Computed values

We ran DFT-PBEsol on LaAu2ZnGa (I-4m2) and found that its D(E) averaged from about 0.2 eV below to about 0.2 eV above E_F is 0.624 states/eV per atom.

We ran DFT-HSE06 on the (110) surface of LaScAgGa (F-43m) (12.6 Å film) and found that its D(E) averaged from about 0.2 eV below to about 0.2 eV above E_F is 0.569 states/eV per atom.

We ran DFT-HSE06 on a (101) film of Zr5Ga3 (about 7 Å thick, with In for the outermost Ga) and found that its D(E) averaged from about 0.2 eV below to about 0.2 eV above E_F is 0.855 states/eV per atom.

When LaAuInGa2 (Imm2) is calculated with DFT-PBEsol, the D(E) averaged from about 0.2 eV below to about 0.2 eV above E_F is 0.283 states/eV per atom.

When LaAu3Ge (010) (Cm) (6.5 Å thin film) is calculated with DFT-r2SCAN, the D(E) averaged from about 0.2 eV below to about 0.2 eV above E_F is 0.481 states/eV per atom.

We ran DFT-HSE06 on YPd2Si (10-10) (P63/mmc) (11.0 Å thin film) (remark: doubtful) and found that its D(E) averaged from about 0.2 eV below to about 0.2 eV above E_F is 0.406 states/eV per atom.

When the (001) surface of UAs (Fm-3m) (11.4 Å film) is calculated with DFT-PBEsol, the D(E) averaged from about 0.2 eV below to about 0.2 eV above E_F is 2.785 states/eV per atom, the spin polarisation of the electronic states near the Fermi level is 78.40 % and the maximum site-projected spin moment is 2.021 μB.

When Hf2Cu2Ga (P4/mbm) is calculated with AM05, the D(E) averaged from about 0.2 eV below to about 0.2 eV above E_F is 0.560 states/eV per atom.

When a (110) surface slab of ZrNi2Ga (thickness of about 8 Å, with substitution of the outermost Ga by Ge) is calculated with DFT-HSE06, the D(E) averaged from about 0.2 eV below to about 0.2 eV above E_F is 0.456 states/eV per atom.

When LaAlSi2 (11-20) (P-3m1) (8.3 Å thin film) is calculated with r2SCAN+SOC, the D(E) averaged from about 0.2 eV below to about 0.2 eV above E_F is 0.369 states/eV per atom.

When the (110) surface of VPd (Pnma) (7.9 Å film) is calculated with DFT-HSE06, the D(E) averaged from about 0.2 eV below to about 0.2 eV above E_F is 0.589 states/eV per atom.

When FePd2Ni5 (100) (I4/mmm) (5.5 Å thin film) is calculated with DFT-HSE06, the D(E) averaged from about 0.2 eV below to about 0.2 eV above E_F is 0.261 states/eV per atom, the spin polarisation of the electronic states near the Fermi level is -4.19 % and the maximum site-projected spin moment is 3.550 μB.

When NbPtPd4 (Cmmm) is calculated with DFT-HSE06, the D(E) averaged from about 0.2 eV below to about 0.2 eV above E_F is 0.466 states/eV per atom.

We ran DFT-r2SCAN on Ba3In2Ge2 (010) (Immm) (10.1 Å thin film) and found that its D(E) averaged from about 0.2 eV below to about 0.2 eV above E_F is 0.625 states/eV per atom.

When Nb2Cu (P4/nmm) is calculated with r2SCAN+SOC, the D(E) averaged from about 0.2 eV below to about 0.2 eV above E_F is 0.715 states/eV per atom.

We ran HSEsol on NiV2S4 (001) (C2/m) (10.4 Å thin film) and found that its D(E) averaged from about 0.2 eV below to about 0.2 eV above E_F is 0.460 states/eV per atom.